Calculated properties

At the r2SCAN-L level, Bi substituting for Nb (12-fold site) in Nb5Te4 in I4/m (1 in 15) shows a density of electronic states g(E) within roughly 0.4 eV on either side of the Fermi level of 0.453 states/eV per atom.
At the MACE-MPA-0 (machine-learned potential) level, Hf2Ir6B in Fm-3m shows a polycrystalline shear modulus in the Voigt-Reuss-Hill approximation of 143.9 GPa, an aggregate Young's modulus Y (VRH) of 371.9 GPa, a stiffness matrix element C11 of 478.5 GPa, a stiffness matrix element C12 of 207.0 GPa, a stiffness matrix element C44 of 149.7 GPa and a maximum zone-centre vibrational frequency of the computational cell of 640.2 cm⁻¹.
According to r2SCAN+rVV10, a neutral Ru vacancy defect (site 2 of 2) in Sr₂Ru₃O₈ in C2/m, monoclinic (26-atom cell, from the pure elements) (remark: doubtful: it includes the strain energy of another functional's geometry) has an E_f of 1.8 eV.
According to r2SCAN+SOC, the (101̄0) surface plane of Hf₆CuAs₂ in P6̄2m, hexagonal (19.0 Å film) has a density of electronic states g(E) within roughly 0.2 eV on either side of the Fermi level of 0.757 states/eV per atom.
At the AM05 level, the (110) surface plane of Ti₃In in Fm3̄m, cubic (6.9 Å film) (remark: doubtful: the cell's symmetry or starting geometry may have kept it from a lower structure) shows a total magnetic moment per atom of 0.5 μ_B/atom.
According to r²SCAN, Zr on the Ti site (8-fold site) in Ti₅Rh₃ in P6₃/mcm, hexagonal (1 in 20) has a substitution energy of 0.5 eV.
According to LDA, Sr4O3F2 in C2/m has an electron effective mass m* of 0.45 m_e.
At the PET-MAD-S 1.6 (machine-learned potential) level, the (101̄0) surface plane of Sc₂ZrN₃ in P3̄m1, trigonal (13.8 Å film) shows an E_surf of 3.0 J/m^2.